Relaxed structures from a DFT study of SiH2I2 adsorbed on Co/Si-terminated CoSi(100) precovered with 2.6 acac per nm²

They can include metastable forms and reference structures, such as a clean host or a free molecule. Learned potentials proposed many of the starting structures, and made any amorphous part.

A slab (C20Co64H30I2O8Si65), relaxed in rev-vdW-DF2 with the first 64 atoms held:
189
Lattice="12.4992 0 0 0 12.4992 0 0 0 27.5" pbc="T T F"
Co 0 2.219 6
Co 6.25 2.219 6
Co 3.125 5.344 6
Co 9.374 5.344 6
Co 0 8.469 6
Co 6.25 8.469 6
Co 3.125 11.594 6
Co 9.374 11.594 6
Si 0.983 0 6.055
Si 7.232 0 6.055
Si 4.107 3.125 6.055
Si 10.357 3.125 6.055
Si 0.983 6.25 6.055
Si 7.232 6.25 6.055
Si 4.107 9.374 6.055
Si 10.357 9.374 6.055
Si 4.687 0.58 6.874
Si 10.937 0.58 6.874
Co 2.468 1.562 6.929
Co 8.718 1.562 6.929
Si 1.562 3.704 6.874
Si 7.812 3.704 6.874
Co 5.593 4.687 6.929
Co 11.842 4.687 6.929
Si 4.687 6.829 6.874
Si 10.937 6.829 6.874
Co 2.468 7.812 6.929
Co 8.718 7.812 6.929
Si 1.562 9.954 6.874
Si 7.812 9.954 6.874
Co 5.593 10.937 6.929
Co 11.842 10.937 6.929
Co 4.687 2.468 8.21
Co 10.937 2.468 8.21
Co 1.562 5.593 8.21
Co 7.812 5.593 8.21
Co 4.687 8.718 8.21
Co 10.937 8.718 8.21
Co 1.562 11.842 8.21
Co 7.812 11.842 8.21
Si 0.58 1.562 8.264
Si 6.829 1.562 8.264
Si 3.704 4.687 8.264
Si 9.954 4.687 8.264
Si 0.58 7.812 8.264
Si 6.829 7.812 8.264
Si 3.704 10.937 8.264
Si 9.954 10.937 8.264
Co 5.344 0 9.138
Co 11.594 0 9.138
Si 3.125 0.983 9.084
Si 9.374 0.983 9.084
Co 2.219 3.125 9.138
Co 8.469 3.125 9.138
Si 0 4.107 9.084
Si 6.25 4.107 9.084
Co 5.344 6.25 9.138
Co 11.594 6.25 9.138
Si 3.125 7.232 9.084
Si 9.374 7.232 9.084
Co 2.219 9.374 9.138
Co 8.469 9.374 9.138
Si 0 10.357 9.084
Si 6.25 10.357 9.084
Co 0.01 2.214 10.43
Co 6.266 2.215 10.421
Co 3.133 5.342 10.425
Co 9.391 5.341 10.412
Co 0.024 8.477 10.409
Co 6.261 8.458 10.411
Co 3.145 11.602 10.423
Co 9.4 11.611 10.426
Si 0.999 0.005 10.486
Si 4.106 3.11 10.501
Si 10.356 3.117 10.514
Si 0.983 6.23 10.488
Si 7.235 6.237 10.48
Si 4.114 9.382 10.485
Si 10.363 9.386 10.457
Si 7.236 12.493 10.497
Si 4.692 0.56 11.303
Si 10.964 0.554 11.336
Si 1.559 3.667 11.334
Si 7.822 3.684 11.318
Co 5.602 4.656 11.305
Si 4.699 6.819 11.286
Si 10.95 6.805 11.291
Co 2.464 7.826 11.33
Co 8.724 7.798 11.299
Si 7.815 9.917 11.319
Si 1.594 9.955 11.303
Co 5.605 10.891 11.318
Co 11.861 10.937 11.31
Co 2.495 1.532 11.359
Co 8.734 1.538 11.391
Co 11.837 4.662 11.358
Co 10.982 8.742 12.536
Co 10.963 2.429 12.623
Co 4.736 2.469 12.622
Co 1.56 5.569 12.603
Co 7.832 5.579 12.576
Co 4.709 8.731 12.585
Co 1.617 11.826 12.598
Co 7.851 11.794 12.57
Si 0.591 7.76 12.742
Si 0.585 1.511 12.772
Si 6.848 1.556 12.791
Si 3.72 4.645 12.773
Si 6.832 7.803 12.813
Si 9.96 10.899 12.795
Si 9.984 4.619 12.891
Si 3.724 10.92 12.884
Co 5.3 6.212 13.393
Si 3.193 7.115 13.418
Si 9.454 7.115 13.376
Si 0.086 10.248 13.406
Co 5.381 12.436 13.352
Co 2.259 3.006 13.457
Co 8.416 3.047 13.527
Co 11.582 6.215 13.453
Co 8.528 9.205 13.478
Si 9.509 0.849 13.606
Si 6.293 4.078 13.569
Co 2.206 9.24 13.632
Si 6.326 10.281 13.599
Co 11.629 12.3 13.57
Si 3.275 0.904 13.681
Si 0.057 4.037 13.682
H 0.133 1.618 14.955
H 2.838 9.734 14.951
C 8.04 1.929 15.233
O 2.553 3.602 15.242
H 6.442 0.479 15.341
O 9.008 0.911 15.261
O 3.047 0.556 15.414
O 6.368 4.346 15.396
O 8.649 9.562 15.359
O 12.36 4.005 15.455
O 11.485 12.112 15.541
C 8.499 3.264 15.597
O 6.086 7.617 15.589
Si 1.617 8.497 15.603
C 6.318 10.029 15.613
H 5.936 2.129 15.835
C 6.76 1.411 15.851
C 7.608 4.326 15.859
H 8.217 6.349 15.886
I 11.872 7.098 15.87
C 12.235 1.741 15.958
H 9.521 3.364 15.97
C 5.765 8.691 16.092
C 7.739 10.067 16.053
H 5.751 10.824 16.116
C 12.133 3.051 16.345
H 2.486 7.524 16.331
C 11.649 0.534 16.403
C 3.083 3.516 16.379
C 3.439 1.008 16.59
H 4.104 5.374 16.551
C 8.04 5.531 16.613
H 6.987 1.153 16.903
C 3.473 2.314 17.031
H 2.396 5.436 17.031
C 3.31 4.826 17.089
H 4.031 9.449 17.148
H 8.437 11.767 17.069
H 8.957 5.359 17.19
H 4.954 12.16 17.234
H 7.225 5.882 17.262
C 4.869 8.754 17.3
C 8.131 10.737 17.332
H 3.293 11.543 17.42
H 4.484 7.758 17.547
C 3.924 12.435 17.517
I 1.041 9.943 17.635
C 11.784 3.579 17.701
H 10.875 4.199 17.66
C 11.145 0.281 17.794
H 9.005 10.232 17.763
H 10.888 11.722 17.9
H 10.242 0.89 17.97
H 3.858 2.442 18.044
H 0.097 4.246 18.033
H 3.613 4.698 18.137
H 7.309 10.787 18.058
H 5.446 9.147 18.156
H 11.65 2.782 18.438
H 11.897 0.553 18.549
H 3.935 0.266 18.563

A slab (C20Co64H30I2O8Si65), relaxed in rev-vdW-DF2 with the first 64 atoms held:
189
Lattice="12.4992 0 0 0 12.4992 0 0 0 27.5" pbc="T T F"
Co 0 2.219 6
Co 6.25 2.219 6
Co 3.125 5.344 6
Co 9.374 5.344 6
Co 0 8.469 6
Co 6.25 8.469 6
Co 3.125 11.594 6
Co 9.374 11.594 6
Si 0.983 0 6.055
Si 7.232 0 6.055
Si 4.107 3.125 6.055
Si 10.357 3.125 6.055
Si 0.983 6.25 6.055
Si 7.232 6.25 6.055
Si 4.107 9.374 6.055
Si 10.357 9.374 6.055
Si 4.687 0.58 6.874
Si 10.937 0.58 6.874
Co 2.468 1.562 6.929
Co 8.718 1.562 6.929
Si 1.562 3.704 6.874
Si 7.812 3.704 6.874
Co 5.593 4.687 6.929
Co 11.842 4.687 6.929
Si 4.687 6.829 6.874
Si 10.937 6.829 6.874
Co 2.468 7.812 6.929
Co 8.718 7.812 6.929
Si 1.562 9.954 6.874
Si 7.812 9.954 6.874
Co 5.593 10.937 6.929
Co 11.842 10.937 6.929
Co 4.687 2.468 8.21
Co 10.937 2.468 8.21
Co 1.562 5.593 8.21
Co 7.812 5.593 8.21
Co 4.687 8.718 8.21
Co 10.937 8.718 8.21
Co 1.562 11.842 8.21
Co 7.812 11.842 8.21
Si 0.58 1.562 8.264
Si 6.829 1.562 8.264
Si 3.704 4.687 8.264
Si 9.954 4.687 8.264
Si 0.58 7.812 8.264
Si 6.829 7.812 8.264
Si 3.704 10.937 8.264
Si 9.954 10.937 8.264
Co 5.344 0 9.138
Co 11.594 0 9.138
Si 3.125 0.983 9.084
Si 9.374 0.983 9.084
Co 2.219 3.125 9.138
Co 8.469 3.125 9.138
Si 0 4.107 9.084
Si 6.25 4.107 9.084
Co 5.344 6.25 9.138
Co 11.594 6.25 9.138
Si 3.125 7.232 9.084
Si 9.374 7.232 9.084
Co 2.219 9.374 9.138
Co 8.469 9.374 9.138
Si 0 10.357 9.084
Si 6.25 10.357 9.084
Co 0.004 2.219 10.413
Co 6.271 2.219 10.419
Co 3.142 5.361 10.418
Co 9.387 5.356 10.417
Co 0.013 8.461 10.422
Co 6.244 8.458 10.431
Co 3.142 11.604 10.405
Co 9.398 11.615 10.42
Si 0.988 0.01 10.462
Si 7.241 0.003 10.486
Si 4.106 3.125 10.492
Si 10.347 3.123 10.509
Si 7.235 6.247 10.499
Si 0.977 6.252 10.494
Si 4.101 9.335 10.543
Si 10.356 9.359 10.5
Si 4.709 0.576 11.263
Si 10.952 0.568 11.3
Si 1.567 3.671 11.308
Si 7.826 3.693 11.323
Co 5.601 4.648 11.295
Co 11.837 4.644 11.308
Si 4.699 6.827 11.301
Si 10.933 6.813 11.299
Co 8.734 7.79 11.347
Si 1.572 9.937 11.294
Si 7.845 9.927 11.31
Co 11.848 10.897 11.291
Co 2.492 1.547 11.355
Co 8.738 1.56 11.39
Co 2.489 7.784 11.388
Co 5.609 10.849 11.353
Co 1.596 11.87 12.522
Co 7.865 11.852 12.548
Co 4.727 2.492 12.604
Co 10.972 2.473 12.627
Co 1.574 5.537 12.551
Co 7.85 5.578 12.585
Co 10.987 8.719 12.624
Si 3.688 11.005 12.717
Si 0.588 1.563 12.757
Si 6.85 1.578 12.794
Si 6.888 7.78 12.841
Co 4.711 8.675 12.821
Si 9.987 10.938 12.836
Si 3.712 4.617 12.866
Si 9.966 4.664 12.897
Si 0.619 7.814 12.863
Co 5.351 6.171 13.334
Co 11.62 6.198 13.336
Co 5.394 12.463 13.278
Si 0.112 10.319 13.428
Co 11.656 12.424 13.379
Co 2.172 3.001 13.514
Si 6.293 4.063 13.548
Si 3.184 6.982 13.525
Co 8.523 9.286 13.458
Co 2.242 9.378 13.477
Si 6.411 10.325 13.508
Si 3.324 0.887 13.578
Si 9.566 0.878 13.624
Co 8.399 3.059 13.554
Si 0.062 4.063 13.572
Si 9.483 7.143 13.644
C 4.813 9.111 14.932
O 5.644 10.276 15.037
O 2.841 0.879 15.24
C 1.839 1.871 15.21
C 8.095 1.94 15.245
O 2.724 7.136 15.18
C 3.399 9.454 15.223
H 0.295 0.354 15.318
O 9.169 1.032 15.296
O 8.513 9.79 15.328
H 6.715 0.285 15.369
O 6.182 4.21 15.394
O 0.147 4.277 15.444
O 9.172 6.923 15.378
C 2.374 8.485 15.364
C 2.28 3.223 15.557
C 8.39 3.336 15.608
H 6.535 7.982 15.594
H 3.224 10.453 15.638
H 5.003 7.042 15.69
C 0.568 1.308 15.818
C 6.869 1.272 15.838
H 5.949 1.862 15.757
H 12.208 1.985 15.784
C 5.459 8.037 15.812
H 3.29 3.319 15.966
C 1.326 4.178 15.991
C 7.309 4.16 16.044
H 0.326 8.156 15.983
H 9.364 3.513 16.077
H 11.483 5.929 16.256
C 1.231 8.684 16.321
C 9.916 7.348 16.402
H 0.992 9.752 16.424
C 9.071 9.716 16.452
H 4.761 12.079 16.607
H 0.789 1.056 16.872
H 7.084 1.091 16.908
H 5.341 8.338 16.871
C 9.874 8.619 16.911
H 9.146 11.81 16.876
H 7.473 6.063 16.972
C 10.779 6.301 17.017
H 1.133 6.033 17.054
C 1.624 5.061 17.153
C 7.359 5.007 17.269
H 2.708 5.203 17.26
H 10.18 5.426 17.313
H 1.513 8.297 17.318
C 8.843 10.879 17.381
H 7.761 10.958 17.58
H 2.453 11.804 17.556
H 6.398 4.92 17.798
H 10.44 8.79 17.828
Si 3.879 12.136 17.789
H 8.179 4.726 17.939
H 11.334 6.673 17.888
H 1.254 4.566 18.069
H 9.374 10.769 18.334
I 3.992 1.878 18.822
I 4.73 10.447 19.388

A slab (C20Co64H30I2O8Si65), relaxed in rev-vdW-DF2 with the first 64 atoms held:
189
Lattice="12.4992 0 0 0 12.4992 0 0 0 27.5" pbc="T T F"
Co 0 2.219 6
Co 6.25 2.219 6
Co 3.125 5.344 6
Co 9.374 5.344 6
Co 0 8.469 6
Co 6.25 8.469 6
Co 3.125 11.594 6
Co 9.374 11.594 6
Si 0.983 0 6.055
Si 7.232 0 6.055
Si 4.107 3.125 6.055
Si 10.357 3.125 6.055
Si 0.983 6.25 6.055
Si 7.232 6.25 6.055
Si 4.107 9.374 6.055
Si 10.357 9.374 6.055
Si 4.687 0.58 6.874
Si 10.937 0.58 6.874
Co 2.468 1.562 6.929
Co 8.718 1.562 6.929
Si 1.562 3.704 6.874
Si 7.812 3.704 6.874
Co 5.593 4.687 6.929
Co 11.842 4.687 6.929
Si 4.687 6.829 6.874
Si 10.937 6.829 6.874
Co 2.468 7.812 6.929
Co 8.718 7.812 6.929
Si 1.562 9.954 6.874
Si 7.812 9.954 6.874
Co 5.593 10.937 6.929
Co 11.842 10.937 6.929
Co 4.687 2.468 8.21
Co 10.937 2.468 8.21
Co 1.562 5.593 8.21
Co 7.812 5.593 8.21
Co 4.687 8.718 8.21
Co 10.937 8.718 8.21
Co 1.562 11.842 8.21
Co 7.812 11.842 8.21
Si 0.58 1.562 8.264
Si 6.829 1.562 8.264
Si 3.704 4.687 8.264
Si 9.954 4.687 8.264
Si 0.58 7.812 8.264
Si 6.829 7.812 8.264
Si 3.704 10.937 8.264
Si 9.954 10.937 8.264
Co 5.344 0 9.138
Co 11.594 0 9.138
Si 3.125 0.983 9.084
Si 9.374 0.983 9.084
Co 2.219 3.125 9.138
Co 8.469 3.125 9.138
Si 0 4.107 9.084
Si 6.25 4.107 9.084
Co 5.344 6.25 9.138
Co 11.594 6.25 9.138
Si 3.125 7.232 9.084
Si 9.374 7.232 9.084
Co 2.219 9.374 9.138
Co 8.469 9.374 9.138
Si 0 10.357 9.084
Si 6.25 10.357 9.084
Co 0.017 2.22 10.432
Co 6.264 2.233 10.426
Co 3.136 5.338 10.432
Co 9.385 5.341 10.418
Co 6.26 8.445 10.414
Co 0.016 8.468 10.405
Co 3.148 11.604 10.417
Co 9.405 11.609 10.424
Si 1 0.008 10.476
Si 7.243 0.008 10.479
Si 4.107 3.121 10.515
Si 10.357 3.124 10.514
Si 0.981 6.218 10.494
Si 7.234 6.225 10.489
Si 4.111 9.374 10.471
Si 10.365 9.38 10.455
Si 4.7 0.562 11.302
Si 10.975 0.552 11.325
Si 1.567 3.665 11.348
Si 7.823 3.686 11.336
Si 4.697 6.807 11.313
Si 10.946 6.801 11.297
Co 2.457 7.817 11.318
Co 8.725 7.802 11.309
Si 1.59 9.942 11.29
Si 7.831 9.925 11.304
Co 5.603 10.903 11.276
Co 11.86 10.928 11.302
Co 2.499 1.528 11.368
Co 8.737 1.54 11.384
Co 5.59 4.682 11.364
Co 11.839 4.664 11.369
Co 10.973 8.741 12.543
Co 7.869 11.82 12.548
Co 4.732 2.449 12.638
Co 10.969 2.432 12.612
Co 1.566 5.564 12.623
Co 7.827 5.572 12.613
Co 4.699 8.733 12.578
Co 1.61 11.807 12.564
Si 0.584 7.755 12.741
Si 6.813 7.762 12.733
Si 0.582 1.511 12.773
Si 6.843 1.552 12.789
Si 3.723 4.629 12.83
Si 9.96 10.882 12.801
Si 9.984 4.613 12.922
Si 3.714 10.912 12.868
Si 3.158 7.128 13.399
Si 9.454 7.13 13.389
Si 0.093 10.23 13.394
Si 6.318 10.29 13.397
Co 5.389 12.409 13.37
Co 2.254 2.991 13.477
Co 8.419 3.021 13.532
Co 11.575 6.218 13.462
Co 8.483 9.226 13.528
Co 11.655 12.285 13.54
Si 9.548 0.841 13.568
Si 3.249 0.851 13.634
Si 6.294 4.068 13.628
Co 5.281 6.223 13.555
Co 2.207 9.231 13.628
Si 0.054 4.035 13.702
H 2.858 9.714 14.941
H 0.215 1.586 15.009
H 7.25 7.573 14.985
O 9.104 0.88 15.223
C 8.102 1.853 15.215
H 6.614 0.302 15.309
O 2.828 0.521 15.309
O 2.465 3.413 15.339
O 8.539 9.596 15.444
O 12.311 3.979 15.464
O 6.333 4.16 15.498
O 5.053 6.661 15.531
O 11.52 12.072 15.493
C 8.51 3.212 15.575
Si 1.643 8.486 15.614
C 6.861 1.249 15.83
H 5.988 1.906 15.837
I 11.863 7.116 15.879
C 6.88 8.045 15.895
C 12.213 1.708 15.966
H 9.516 3.33 15.982
C 7.512 4.11 16.041
H 4.817 11.618 16.226
C 12.041 3.015 16.334
H 2.481 7.458 16.298
C 5.648 7.517 16.289
C 7.674 9.139 16.278
C 11.616 0.487 16.37
C 3.533 0.801 16.401
C 3.031 3.267 16.452
H 3.906 5.156 16.83
H 8.175 5.995 16.752
H 7.121 0.971 16.87
C 3.606 2.054 16.955
C 4.221 12.123 17.009
C 7.777 5.048 17.166
H 2.188 5.068 17.241
C 3.136 4.511 17.291
H 3.467 11.394 17.347
H 4.445 8.891 17.436
H 10.869 4.356 17.537
C 4.947 7.916 17.563
C 7.591 9.866 17.594
H 8.35 10.657 17.611
C 11.02 0.197 17.716
C 11.588 3.534 17.663
H 6.838 5.301 17.678
I 1.149 9.934 17.654
H 6.596 10.323 17.718
H 10.081 0.766 17.818
H 4.174 7.184 17.822
H 10.786 11.627 17.779
H 4.151 2.138 17.897
H 8.511 4.642 17.873
H 4.866 12.404 17.851
H 12.461 3.963 18.184
H 11.161 2.748 18.295
H 3.405 4.305 18.336
H 5.655 8.016 18.397
H 7.747 9.183 18.443
H 11.696 0.483 18.535

A slab (C20Co64H30I2O8Si65), relaxed in rev-vdW-DF2 with the first 64 atoms held:
189
Lattice="12.4992 0 0 0 12.4992 0 0 0 27.5" pbc="T T F"
Co 0 2.219 6
Co 6.25 2.219 6
Co 3.125 5.344 6
Co 9.374 5.344 6
Co 0 8.469 6
Co 6.25 8.469 6
Co 3.125 11.594 6
Co 9.374 11.594 6
Si 0.983 0 6.055
Si 7.232 0 6.055
Si 4.107 3.125 6.055
Si 10.357 3.125 6.055
Si 0.983 6.25 6.055
Si 7.232 6.25 6.055
Si 4.107 9.374 6.055
Si 10.357 9.374 6.055
Si 4.687 0.58 6.874
Si 10.937 0.58 6.874
Co 2.468 1.562 6.929
Co 8.718 1.562 6.929
Si 1.562 3.704 6.874
Si 7.812 3.704 6.874
Co 5.593 4.687 6.929
Co 11.842 4.687 6.929
Si 4.687 6.829 6.874
Si 10.937 6.829 6.874
Co 2.468 7.812 6.929
Co 8.718 7.812 6.929
Si 1.562 9.954 6.874
Si 7.812 9.954 6.874
Co 5.593 10.937 6.929
Co 11.842 10.937 6.929
Co 4.687 2.468 8.21
Co 10.937 2.468 8.21
Co 1.562 5.593 8.21
Co 7.812 5.593 8.21
Co 4.687 8.718 8.21
Co 10.937 8.718 8.21
Co 1.562 11.842 8.21
Co 7.812 11.842 8.21
Si 0.58 1.562 8.264
Si 6.829 1.562 8.264
Si 3.704 4.687 8.264
Si 9.954 4.687 8.264
Si 0.58 7.812 8.264
Si 6.829 7.812 8.264
Si 3.704 10.937 8.264
Si 9.954 10.937 8.264
Co 5.344 0 9.138
Co 11.594 0 9.138
Si 3.125 0.983 9.084
Si 9.374 0.983 9.084
Co 2.219 3.125 9.138
Co 8.469 3.125 9.138
Si 0 4.107 9.084
Si 6.25 4.107 9.084
Co 5.344 6.25 9.138
Co 11.594 6.25 9.138
Si 3.125 7.232 9.084
Si 9.374 7.232 9.084
Co 2.219 9.374 9.138
Co 8.469 9.374 9.138
Si 0 10.357 9.084
Si 6.25 10.357 9.084
Co 0.018 2.21 10.42
Co 6.277 2.217 10.41
Co 3.149 5.35 10.41
Co 9.386 5.353 10.425
Co 0.002 8.486 10.423
Co 6.271 8.469 10.417
Co 3.136 11.599 10.418
Co 9.396 11.601 10.43
Si 4.113 3.11 10.479
Si 10.353 3.116 10.486
Si 7.24 6.239 10.498
Si 0.985 6.263 10.457
Si 4.11 9.39 10.489
Si 10.35 9.377 10.508
Si 0.983 12.485 10.504
Si 7.244 12.493 10.507
Si 10.952 0.532 11.338
Si 4.687 0.566 11.275
Si 1.593 3.683 11.294
Si 7.835 3.67 11.344
Co 5.604 4.644 11.286
Co 11.836 4.678 11.292
Si 4.709 6.833 11.258
Si 10.943 6.81 11.32
Co 2.46 7.833 11.319
Si 1.565 9.938 11.326
Si 7.841 9.934 11.326
Co 5.616 10.905 11.306
Co 2.489 1.537 11.356
Co 8.735 1.536 11.371
Co 8.722 7.778 11.373
Co 11.848 10.903 11.373
Co 1.607 5.618 12.524
Co 10.962 2.45 12.573
Co 4.73 2.468 12.575
Co 7.824 5.555 12.598
Co 4.737 8.747 12.587
Co 10.951 8.701 12.603
Co 1.594 11.777 12.594
Co 7.886 11.837 12.616
Si 0.608 1.52 12.755
Si 6.879 1.571 12.812
Si 3.72 4.647 12.766
Si 0.572 7.828 12.775
Si 6.833 7.78 12.818
Si 9.969 4.684 12.872
Si 3.713 10.924 12.871
Si 9.978 10.893 12.911
Co 5.315 6.211 13.334
Co 5.359 12.479 13.31
Si 0.075 4.018 13.353
Si 3.244 7.116 13.367
Co 2.205 3.054 13.477
Co 11.691 6.136 13.462
Co 8.444 9.233 13.516
Si 6.342 10.359 13.511
Co 11.685 12.384 13.483
Si 3.235 0.894 13.62
Co 8.546 3.011 13.583
Si 6.239 4.095 13.55
Si 9.525 7.114 13.617
Co 2.255 9.224 13.633
Si 9.543 0.853 13.664
Si 0.059 10.251 13.714
H 2.828 9.769 14.967
H 8.724 9.429 15.109
O 6.028 3.64 15.239
O 12.311 0.35 15.272
O 2.829 0.605 15.307
H 5.813 0.982 15.342
O 2.479 3.576 15.325
O 8.996 6.729 15.306
O 6.032 10.298 15.314
O 9.471 1.104 15.395
C 7.045 2.744 15.439
O 12.099 9.852 15.364
C 9.517 2.496 15.469
C 7.791 8.747 15.467
H 11.676 2.67 15.579
C 8.345 3.275 15.595
Si 2.096 8.225 15.593
H 8.465 4.336 15.825
I 0.116 6.388 15.863
C 8.058 7.434 15.891
C 6.614 1.417 15.974
C 10.77 3.074 16.046
H 10.762 4.167 15.953
H 3.242 7.349 16.018
H 7.449 0.716 16.065
C 6.724 9.499 16.059
H 6.719 5.835 16.184
C 3.13 3.426 16.395
H 4.021 5.355 16.441
H 10.359 8.305 16.4
C 11.319 10.223 16.375
C 12.061 0.084 16.475
C 3.391 0.915 16.463
H 4.611 11.689 16.596
C 7.209 6.61 16.805
C 11.268 11.48 16.908
H 6.165 1.603 16.965
C 3.524 2.184 16.971
H 0.668 1.826 17.124
H 10.794 2.826 17.122
C 3.49 4.687 17.136
C 10.639 9.099 17.096
C 3.88 12.229 17.219
H 6.427 7.161 17.33
H 2.573 5.214 17.447
H 3.051 11.525 17.387
C 0.205 0.927 17.544
H 7.847 6.08 17.531
C 6.383 9.56 17.515
H 9.761 9.462 17.647
H 5.339 9.25 17.695
H 11.345 8.655 17.816
H 6.45 10.618 17.821
H 4.011 2.252 17.945
H 10.769 11.577 17.874
H 0.979 0.324 18.047
H 4.119 4.495 18.015
I 1.852 9.133 18.01
H 7.068 8.976 18.137
H 4.329 12.497 18.185
H 11.967 1.2 18.316

A slab (C20Co64H30I2O8Si65), relaxed in rev-vdW-DF2 with the first 64 atoms held:
189
Lattice="12.4992 0 0 0 12.4992 0 0 0 30" pbc="T T F"
Co 0 2.219 6
Co 6.25 2.219 6
Co 3.125 5.344 6
Co 9.374 5.344 6
Co 0 8.469 6
Co 6.25 8.469 6
Co 3.125 11.594 6
Co 9.374 11.594 6
Si 0.983 0 6.055
Si 7.232 0 6.055
Si 4.107 3.125 6.055
Si 10.357 3.125 6.055
Si 0.983 6.25 6.055
Si 7.232 6.25 6.055
Si 4.107 9.374 6.055
Si 10.357 9.374 6.055
Si 4.687 0.58 6.874
Si 10.937 0.58 6.874
Co 2.468 1.562 6.929
Co 8.718 1.562 6.929
Si 1.562 3.704 6.874
Si 7.812 3.704 6.874
Co 5.593 4.687 6.929
Co 11.842 4.687 6.929
Si 4.687 6.829 6.874
Si 10.937 6.829 6.874
Co 2.468 7.812 6.929
Co 8.718 7.812 6.929
Si 1.562 9.954 6.874
Si 7.812 9.954 6.874
Co 5.593 10.937 6.929
Co 11.842 10.937 6.929
Co 4.687 2.468 8.21
Co 10.937 2.468 8.21
Co 1.562 5.593 8.21
Co 7.812 5.593 8.21
Co 4.687 8.718 8.21
Co 10.937 8.718 8.21
Co 1.562 11.842 8.21
Co 7.812 11.842 8.21
Si 0.58 1.562 8.264
Si 6.829 1.562 8.264
Si 3.704 4.687 8.264
Si 9.954 4.687 8.264
Si 0.58 7.812 8.264
Si 6.829 7.812 8.264
Si 3.704 10.937 8.264
Si 9.954 10.937 8.264
Co 5.344 0 9.139
Co 11.594 0 9.139
Si 3.125 0.983 9.084
Si 9.374 0.983 9.084
Co 2.219 3.125 9.139
Co 8.469 3.125 9.139
Si 0 4.107 9.084
Si 6.25 4.107 9.084
Co 5.344 6.25 9.139
Co 11.594 6.25 9.139
Si 3.125 7.232 9.084
Si 9.374 7.232 9.084
Co 2.219 9.374 9.139
Co 8.469 9.374 9.139
Si 0 10.357 9.084
Si 6.25 10.357 9.084
Co 0.012 2.208 10.428
Co 6.268 2.22 10.422
Co 3.129 5.334 10.422
Co 9.39 5.341 10.418
Co 0.019 8.479 10.422
Co 6.265 8.467 10.417
Co 3.147 11.609 10.423
Co 9.402 11.609 10.428
Si 0.994 0.006 10.49
Si 4.108 3.118 10.499
Si 10.355 3.109 10.502
Si 0.975 6.235 10.49
Si 7.234 6.242 10.483
Si 4.113 9.381 10.48
Si 10.362 9.381 10.485
Si 7.24 12.496 10.491
Si 10.971 0.544 11.341
Si 4.697 0.575 11.298
Si 1.562 3.674 11.326
Si 7.821 3.689 11.32
Co 11.849 4.633 11.331
Co 5.6 4.667 11.307
Si 4.692 6.823 11.289
Si 10.948 6.818 11.28
Co 2.476 7.787 11.286
Co 8.729 7.798 11.316
Si 1.59 9.948 11.292
Si 7.823 9.921 11.327
Co 5.607 10.903 11.314
Co 11.862 10.922 11.336
Co 2.495 1.544 11.358
Co 8.731 1.539 11.386
Co 10.959 2.43 12.604
Co 4.733 2.491 12.623
Co 1.569 5.593 12.597
Co 7.823 5.584 12.583
Co 4.727 8.747 12.576
Co 10.992 8.739 12.593
Co 7.851 11.808 12.567
Co 1.63 11.853 12.59
Si 0.594 1.521 12.799
Si 6.847 1.576 12.785
Si 9.962 4.621 12.85
Si 3.717 4.669 12.772
Si 6.839 7.796 12.81
Si 9.961 10.893 12.821
Si 0.622 7.783 12.871
Si 3.752 10.952 12.856
Co 11.57 6.211 13.341
Co 5.295 6.226 13.402
Si 9.47 7.123 13.415
Si 3.187 7.17 13.413
Co 2.25 9.314 13.388
Si 0.15 10.247 13.438
Co 5.383 12.468 13.357
Co 2.245 3.031 13.469
Co 8.418 3.046 13.532
Co 8.497 9.218 13.502
Si 9.493 0.834 13.597
Si 3.262 0.924 13.643
Si 0.085 4.077 13.622
Si 6.292 4.092 13.582
Si 6.317 10.31 13.579
Co 11.642 12.311 13.566
H 11.823 1.968 14.781
C 8.024 1.904 15.237
O 2.859 0.474 15.312
H 6.399 0.473 15.326
O 8.986 0.878 15.252
O 2.663 3.56 15.257
O 12.309 4.243 15.393
O 6.379 4.336 15.404
O 8.569 9.545 15.403
C 8.498 3.227 15.615
O 11.665 12.244 15.552
O 6.09 7.665 15.714
H 3.536 9.529 15.74
C 6.249 10.063 15.653
C 6.733 1.393 15.848
H 5.918 2.123 15.839
C 11.924 2.009 15.865
C 7.631 4.308 15.851
H 8.087 6.382 15.899
C 5.552 8.758 15.903
H 9.52 3.31 15.991
C 7.664 10.066 16.092
H 5.681 10.886 16.112
C 12.153 3.285 16.306
C 11.771 0.704 16.385
C 3.042 3.359 16.439
H 3.668 7.857 16.397
C 4.128 8.853 16.389
C 2.93 0.825 16.573
C 8.082 5.518 16.588
H 4.432 4.933 16.793
H 6.952 1.115 16.896
H 2.737 5.402 17.018
H 9.077 5.382 17.029
C 3.086 2.093 17.098
H 8.42 11.766 17.078
C 3.463 4.595 17.2
H 2.046 11.476 17.182
H 7.342 5.774 17.365
H 4.113 9.274 17.408
C 8.073 10.753 17.359
H 3.799 11.556 17.399
C 2.869 12.138 17.494
C 12.22 3.783 17.714
C 11.702 0.35 17.845
H 8.928 10.226 17.806
H 0.655 4.342 17.873
H 11.393 4.491 17.889
H 11.652 11.759 17.957
H 7.253 10.839 18.084
H 3.241 2.132 18.177
H 10.802 0.798 18.297
H 3.572 4.417 18.278
H 0.078 0.737 18.388
H 12.152 2.97 18.444
H 2.74 12.429 18.544
I 8.183 7.567 20.223
I 8.691 11.269 21.786
Si 8.492 8.872 22.279
H 9.745 8.428 22.941
H 7.31 8.672 23.154
